orthorhombic AgCuC$_4$N$_6$ in Amm2, (001) plane strained biaxially by +1% by r2SCAN0 => computed band gap 4.60 eV